First-principles data

When BaSrZr2O6 [P4/mmm] is calculated with DFT-LDA, the average electron effective mass is 0.47 mₑ.